r²SCAN run on YMnCoSi2 (space group I-4m2) finished: optical dielectric constant (real part, 633 nm) = 4.4, Im(ε) at 633 nm = 15